{"compound": "GeCSi8", "space_group": "P1", "method": "SevenNet-l3i5 (machine-learned potential)", "energy of mixing from GeSi4 and CSi4 in the Cm structure [meV/atom]": 57.95}